Calculated properties

| crystal | symmetry | theory | calculated E_gap [eV] |
|---|---|---|---|
| HfSSe | P-3m1, #164 | rev-vdW-DF2 | 0.18 |